According to PBEsol, tetragonal K3AgBr2 (I4/mmm, tetragonal) has a minimum optical phonon frequency ω_min at the Γ point (imaginary modes negative) of 23.26 cm-1, an ε_∞ (isotropic average) of 3.609 and a directionally averaged long-wavelength refractive index of 1.900. At the r2SCAN level, GaAl3Sb4 (R3m) shows a minimum optical phonon frequency ω_min at the Γ point (imaginary modes negative) of 41.82 cm-1. At the PET-OMat-S (machine-learned potential) level, tetragonal ZnTl2SnAs4 (I-42m, tetragonal) (using the ZnIn2SnAs4 cell parameters) shows a minimum optical phonon frequency ω_min at the Γ point (imaginary modes negative) of 30.00 cm-1. According to SevenNet-0 (machine-learned potential), BaPbSnO4 (Cmcm) has a minimum optical phonon frequency ω_min at the Γ point (imaginary modes negative) of -130.8 cm-1. At the PBEsol level, trigonal LiGaSbH (P3m1, trigonal) shows a minimum optical phonon frequency ω_min at the Γ point (imaginary modes negative) of -99.42 cm-1, an ε_∞ (isotropic average) of 12.15 and a directionally averaged long-wavelength refractive index of 3.485. At the WC level, orthorhombic Pb2Sn2SSe3 (Pmm2, orthorhombic) shows a minimum optical phonon frequency ω_min at the Γ point (imaginary modes negative) of -68.62 cm-1. At the PET-OMAD-S (machine-learned potential) level, tetragonal PbHg2ZnS4 (I-42m, tetragonal) shows a minimum optical phonon frequency ω_min at the Γ point (imaginary modes negative) of 20.39 cm-1. According to PBEsol, trigonal Mg6Pd2Cu (P-3m1, trigonal) has a minimum optical phonon frequency ω_min at the Γ point (imaginary modes negative) of 45.56 cm-1. At the PBEsol level, orthorhombic Na2TiSe3 (Imm2, orthorhombic) (using the Ag2TiSe3 cell parameters) shows a minimum optical phonon frequency ω_min at the Γ point (imaginary modes negative) of -35.05 cm-1, an ε_∞ (isotropic average) of 5.246 and a directionally averaged long-wavelength refractive index of 2.291. According to PBEsol, tetragonal NbNi2Si3 (P-4m2, tetragonal) has a minimum optical phonon frequency ω_min at the Γ point (imaginary modes negative) of 146.7 cm-1. At the PET-OMat-S (machine-learned potential) level, RbK3Na2As2 (P3m1) (-1% uniaxial strain along [11-20]) shows a minimum optical phonon frequency ω_min at the Γ point (imaginary modes negative) of 47.44 cm-1. At the PBEsol level, cristobalite-type boron arsenate (+2.4% (110) biaxial strain, out-of-plane dimension fixed) shows a minimum optical phonon frequency ω_min at the Γ point (imaginary modes negative) of 186.4 cm-1. According to LDA, L12 AlCu3 (at p = 3 GPa) has a minimum optical phonon frequency ω_min at the Γ point (imaginary modes negative) of 173.9 cm-1. According to SG4, cubic PtGaSi (F-43m, cubic) has a minimum optical phonon frequency ω_min at the Γ point (imaginary modes negative) of 188.0 cm-1. At the PET-MAD-S 1.6+D3(BJ) (machine-learned potential) level, tetragonal BaYS2F (P4/mmm, tetragonal) shows a minimum optical phonon frequency ω_min at the Γ point (imaginary modes negative) of 42.97 cm-1. At the r2SCAN level, TaMo6 (R-3m) (+2% biaxial strain in the (0001) plane) shows a minimum optical phonon frequency ω_min at the Γ point (imaginary modes negative) of 156.4 cm-1. At the PBEsol level, rhombohedral Zr3C2 (R3m, rhombohedral) shows a minimum optical phonon frequency ω_min at the Γ point (imaginary modes negative) of 123.3 cm-1, a phonon resistivity ρ_ph perpendicular to c at room temperature of 29.77 μΩ cm, a 300 K lattice-scattering resistivity along c of 113.8 μΩ cm, an electron-phonon coupling constant λ of 0.312 and an electronic mean free path ℓ at room temperature of 8.624 nm. According to PBEsol, trigonal InAlWO6 (P-31c, trigonal) ((0001)-plane biaxial strain: +1%) has a minimum optical phonon frequency ω_min at the Γ point (imaginary modes negative) of 101.0 cm-1, an ε_∞ (isotropic average) of 5.137, a directionally averaged long-wavelength refractive index of 2.266 and a signed birefringence (n_ε − n_ω) of -0.131. At the LDA level, hexagonal AsTeCl (P63mc, hexagonal) shows a minimum optical phonon frequency ω_min at the Γ point (imaginary modes negative) of 27.02 cm-1. At the HSE06 level, tetragonal Ti4ZrRh (P4/mmm, tetragonal) shows a minimum optical phonon frequency ω_min at the Γ point (imaginary modes negative) of 102.8 cm-1. According to PET-OMat-S (machine-learned potential), gamma'-MoC (P63/mmc) (at 12 GPa) has a minimum optical phonon frequency ω_min at the Γ point (imaginary modes negative) of 128.0 cm-1. According to PBEsol, orthorhombic TiNbCo4Al2 (Pmm2, orthorhombic) has a minimum optical phonon frequency ω_min at the Γ point (imaginary modes negative) of 126.0 cm-1, an electron-phonon coupling constant λ of 0.369 and an electronic mean free path ℓ at room temperature of 2.164 nm. At the MEAM (force field) level, L12-ordered Ni3Co ((001)-plane biaxial strain: +1.6%) shows a minimum optical phonon frequency ω_min at the Γ point (imaginary modes negative) of 205.6 cm-1. At the HSE12s level, Y2ZrN3 (P-3m1) (at 12 GPa) shows a minimum optical phonon frequency ω_min at the Γ point (imaginary modes negative) of 152.0 cm-1.